Computed values

Experimentally, bulk HfN (Fm-3m) has a band gap of 0 eV (a metal, no gap). a (10-10)-oriented hexagonal hafnium nitride surface [P6₃/mmc] (10.8 Å film) was studied in DFT (PBE), where its theoretical Eg equals 0.00 eV.

The Sb_Se defect in trigonal selenium [P3₁21] (1 in 27) was studied in DFT (PBEsol), where its ΔE_sub equals -0.01 eV.

Within DFT (PBE), a (010)-oriented monoclinic Pt₂GeSi surface [P2₁/m] (3.7 Å film) (remark: doubtful: it includes the strain energy of another functional's geometry) is found to have a surface energy σ of 0.84 J m⁻².

a (110)-oriented L10-ordered MnGa surface (9.4 Å film) was studied in DFT-LDA, where its mean NN distance equals 2.531 Å, its slab thickness between the outermost nuclei equals 7.751 Å and its minimum atomic pair distance r_min equals 2.490 Å.